Computed values

Crystal	Space group	Theory	Result
RhInGa2	Cmcm	r2SCAN meta-GGA	elastic constant (C11) 114 GPa; elastic constant (C12) 95.8 GPa; elastic constant (C13) 85.0 GPa; elastic constant (C22) 230 GPa; elastic constant (C23) 51.4 GPa; elastic constant (C33) 178 GPa
RhPtBi2	P-3m1, #164	r2SCAN meta-GGA	volume 22.0 Å³/atom
Ba2CoCl6	P21/c, #14	r2SCAN+U+rVV10 shifted to the HSE06 gap	refractive index at long wavelengths 1.81; electronic permittivity 3.28; refractive index at 589 nm 1.84; birefringence at long wavelengths 0.010; birefringence at 589 nm 0.011; Abbe number 42
C12H13ClN2O3	P21, #4	r2SCAN+rVV10 shifted to the HSE06 gap	refractive index at 589 nm (at 28° from c) 1.53; refractive index at 589 nm (along b) 1.85; refractive index at 589 nm (at 29° from a) 1.92
Cs2Zn3GeAs4	C222, #21	r2SCAN+rVV10	interband ε2 (0.5 eV) 0.85; interband ε2 (0.75 eV) 0.72; interband ε2 (1 eV) 0.84; interband ε2 (1.25 eV) 1.2; interband ε2 (1.5 eV) 1.1; interband ε2 (2 eV) 2.0
GaSi2Te6	C2/c, #15	r2SCAN+rVV10	states at Fermi level with spin-orbit coupling 0.47 per eV per atom
RhIn5	I4/mcm, #140	r2SCAN meta-GGA	electrons per atom (filled shells, Rh 4d) 8.5; band centre from the Fermi level (filled shells, Rh 4d) -2.39 eV; electrons per atom (filled shells, In 5s) 1.1; band centre from the Fermi level (filled shells, In 5s) -5.40 eV; electrons per atom (filled shells, In 5p) 1.9; band centre from the Fermi level (filled shells, In 5p) -3.51 eV
Li2Th(AsO4)2	P21/c	r2SCAN meta-GGA	nearest neighbours (As–O) 1.65 Å; nearest neighbours (Li–O) 1.87 Å; nearest neighbours (Th–O) 2.35 Å